Simulation summary

Within HISS+SOC, AuCa2B in R3m, #160 is found to have a DOS within ~0.2 eV of EF of 0.470 states/eV per atom and a mean Fermi speed of 5.450 10⁵ m/s.
Within PET-MAD-S 1.6 (machine-learned potential), SnCdF6 in Fm-3m, #225 is found to have a ΔEf of -2.64 eV per atom.
Within optPBE-vdW, CuTi2Ge in P4/mmm, #123 ((001) in-plane biaxial strain of +1%) is found to have a cell volume per atom of 15.2 Å³ per atom.
Within DFT-HSE06, ZnPbS2 in R-3m, #166 is found to have an electron effective mass of 0.22 mₑ.